Q: What does ωB97X-D3(BJ) give for the addition reaction Ta((CH₃)₃CN)(N(CH₃)₂)3 + HCl → Ta((CH₃)₃CNH)(N(CH₃)₂)3Cl in the gas phase?
A: The charge on the tantalum centre in the product by Hirshfeld partitioning is 0.70 e.